{"compound": "Ni2SnTe2", "space_group": "P63/mmc", "method": "rev-vdW-DF2", "ΔEf [eV per atom]": -0.29}
{"compound": "SrOsO3", "space_group": "C2/m", "method": "DFT-LDA", "remark": "doubtful: it includes the strain energy of another functional's geometry", "ΔEf [eV per atom]": -2.22}
{"compound": "CuPd3Fe", "space_group": "Cmcm", "method": "HSE06 hybrid DFT", "remark": "doubtful: it includes the strain energy of another functional's geometry", "ΔEf [eV per atom]": -0.33}
{"compound": "Ir2NbYSb2", "space_group": "Pmn2_1", "method": "PET-MAD-S 1.6+D3(BJ) (machine-learned potential)", "ΔEf [eV per atom]": -0.84}
{"compound": "Au8Sc3Hf3", "space_group": "Amm2", "method": "PET-OMAD-S (machine-learned potential)", "ΔEf [eV per atom]": -0.66}
{"compound": "Hg4CdS2Se3", "space_group": "I-4m2", "method": "r2SCAN meta-GGA", "ΔEf [eV per atom]": -0.34}
{"compound": "GaAl3P4S12Se4", "space_group": "P1", "method": "r2SCAN meta-GGA", "ΔEf [eV per atom]": -0.61}
{"compound": "SnRbKI6", "space_group": "Pc", "method": "r2SCAN meta-GGA", "ΔEf [eV per atom]": -1.16}